1. bare W(110), reaction Hf(OtBu)4 → C16H35HfO4* + H* (by C-H scission; Hf(OtBu)4 = tetrakis(tert-butoxo)hafnium) at a full inhibitor layer of bis(dimethylamino)dimethylsilane (bound by SiMe2(NMe2)2 → SiC4H12N* + C2H6N*; 1.3 per nm²), less one molecule per cell,, 1.48 nm² cell, gas at 10 Pa: transition-state theory on r2SCAN+rVV10 (remark: not checked against measurements; with estimated vibrations) log10 of the reverse rate constant in s⁻¹ (250 °C) 1.1, log10 of the reaction probability per collision (250 °C) -3.8
2. amorphous SiO2 with 4.1 OH per 100 Å² of surface, reaction [C2F3O2]* + Ru(EtCp)2 → EtCp* + [C2F3O2]Ru(EtCp) (Ru(EtCp)2 = bis(ethylcyclopentadienyl)ruthenium) at a full inhibitor layer of CF3COOH (bound by CF3COOH + OH* → C2O2F3* + H2O; 3.4 per nm²), cell footprint 1.45 nm², gas pressure set to 10 Pa: transition-state theory on rev-vdW-DF2//r2SCAN+rVV10 (remark: not checked against measurements; from a constrained structure, not a true saddle; one patch of a glass that a learned potential made; the slab has a lower form; with estimated vibrations) log10 of the reverse rate constant in s⁻¹ (250 °C) 6.2, log10 of the reaction probability per collision (250 °C) -34.4
3. bare Mo(110), reaction Hf(NMe2)4 → C8H23HfN4* + H* (by C-H scission; Hf(NMe2)4 = tetrakis(dimethylamido)hafnium) at a full inhibitor layer of butanethiol (bound by BuSH → C4H9S* + ½ H2; 5.9 per nm²), less one molecule per cell,, 1.54 nm² cell, gas at 10 Pa: transition-state theory on optB88-vdW//r2SCAN+rVV10 (remark: not checked against measurements; a higher saddle may lie on the way; a product has no bond to the surface, and might desorb; an unconfirmed saddle; with estimated vibrations) log10 of the reverse rate constant in s⁻¹ (250 °C) -2.9
4. bare Ru(0001), reaction RuO4 → RuO3* + O* at a full inhibitor layer of methanethiol (bound by MeSH → CH3S* + ½ H2; 6.3 per nm²), less one molecule per cell,, 1.57 nm² cell, gas at 10 Pa: transition-state theory on r2SCAN+rVV10 (remark: not checked against measurements; from a constrained structure, not a true saddle; the inhibitors move aside, over an unknown barrier; with estimated vibrations) log10 of the reverse rate constant in s⁻¹ (250 °C) 1.9, log10 of the reaction probability per collision (250 °C) 0.0
5. amorphous HfO2 with 6.7 OH per 100 Å² of surface, reaction O-H* + MoCl5 → O-MoCl4* + HCl at a full inhibitor layer of aniline (bound by aniline + OH* → C6H6N* + H2O; 4.2 per nm²), less one molecule per cell,, cell footprint 1.19 nm², gas pressure set to 10 Pa: transition-state theory on r2SCAN+rVV10 (remark: not checked against measurements; one patch of a glass that a learned potential made; other bonds change too; with estimated vibrations) log10 of the reverse rate constant in s⁻¹ (400 °C) 10.8
6. Cu2O(100) surface bearing 5.6 bridging OH groups per nm², representing the native oxide of copper, reaction O-H* + MoCp2H2 → O-MoH2(C5H5)* + CpH (with that O pulled off the surface; MoCp2H2 = bis(cyclopentadienyl)dihydridomolybdenum), cell footprint 1.43 nm², gas pressure set to 10 Pa: transition-state theory on HSE06-D3(BJ)//r2SCAN+rVV10 (remark: r2SCAN+rVV10 missed its lab check on sticking probabilities; its electronic state is in doubt; other bonds change too; with estimated vibrations) log10 of the reverse rate constant in s⁻¹ (250 °C) 5.1
7. clean Cu(111), reaction [C2H3O2]* + Hf(MeCp)2Me(OMe) → Me* + [C2H3O2]Hf(MeCp)2(OMe)* (Hf(MeCp)2Me(OMe) = methoxo(methyl)bis(methylcyclopentadienyl)hafnium) at a full inhibitor layer of acetic acid (bound by AcOH → C2H3O2* + ½ H2; 6.7 per nm²), cell footprint 1.48 nm², gas pressure set to 10 Pa: transition-state theory on rev-vdW-DF2//r2SCAN+rVV10 (remark: not checked against measurements; a higher saddle may lie on the way; a product has no bond to the surface, and might desorb; an unconfirmed saddle; with estimated vibrations) log10 of the reverse rate constant in s⁻¹ (250 °C) -17.2
8. clean TiN(100), reaction [C4H9S]* + MoCl5 → Cl* + [C4H9S]MoCl4* at a full inhibitor layer of butanethiol (bound by BuSH → C4H9S* + ½ H2; 5.6 per nm²), cell footprint 1.78 nm², gas pressure set to 10 Pa: transition-state theory on r2SCAN+rVV10 (remark: not checked against measurements; from a constrained structure, not a true saddle; in the adsorbed product the ligand only bridges to the surface; other bonds change too; the reference layer relaxed to a lower form; the top may be a constrained point on the way into the layer; with estimated vibrations) log10 of the reverse rate constant in s⁻¹ (400 °C) 6.3